Crystal  Case  Method  Remark  Energy of segregation from the slab's innermost layers (negative when energetically favourable) [eV per La]
a free-standing (111) film of 6 cation layers cut from monoclinic (P21/c) Hf0.5Zr0.5O2  Hf and Zr in alternate planes, bare, doped with 1 La for Hf and 1 interstitial H per 49 Å² cell, dopants in the second cation layer  one-shot HSE06 on r²SCAN+rVV10 orbitals and geometries  the same calculation in r2SCAN+rVV10 missed its lab check  -1.074
a free-standing (001) film of 6 cation layers cut from monoclinic (P21/c) ZrO2  2×1 cell, bare, doped with 2 La for Zr and 1 O vacancy per 54 Å² cell, dopants in the outermost cation layer  r²SCAN+rVV10  this method missed its lab check; includes a lasting rearrangement of the host; the doped film is only metastable with the dopants in the middle  -1.047